DFT results

Q: What does rSCAN give for a two-dimensional structure of tetragonal SnCuS2 (P4mm) (N = 3 layers) (remark: doubtful: the k-mesh, or the interpolation on it, may be too coarse)?
A: The density of states within about 0.2 eV of the Fermi level is 0.359 states/eV per atom.

Task: estimate the LDA result for the (110) surface of TiMoN (I41md) (5.9 Å film).
Answer: density of states within about 0.2 eV of the Fermi level 0.964 states/eV per atom